Simulation summary

orthorhombic perovskite strontium zirconate [Pnma] was studied in HSE06, where its computed band gap equals 5.31 eV.